## a-Hf-Zr-Al-O (cation ratio Hf:Zr:Al = 68:23:9)
r2SCAN+rVV10 results
remark: a learned potential made the glass
average BEC of Al: 3.00 e
average BEC of Hf: 4.98 e
average BEC of O: -2.47 e
average BEC of Zr: 5.07 e

## amorphous Si50B30P20 oxide
r2SCAN+rVV10 results
remark: a learned potential made the glass
average BEC of B: 2.32 e
average BEC of O: -1.56 e
average BEC of P: 3.44 e
average BEC of Si: 3.31 e

## a-Se-S-Sb-Ge (23 at.% S, 21 at.% Sb and 16 at.% Ge, balance Se)
r2SCAN+rVV10 results
remark: a learned potential made the glass
average BEC of Ge: 2.63 e
average BEC of S: -1.79 e
average BEC of Sb: 2.85 e
average BEC of Se: -1.51 e

## a-Si<sub>40</sub>O<sub>19.8</sub>N<sub>40.2</sub>
r2SCAN+rVV10 results
remark: a learned potential made the glass
average BEC of N: -2.28 e
average BEC of O: -1.93 e
average BEC of Si: 3.25 e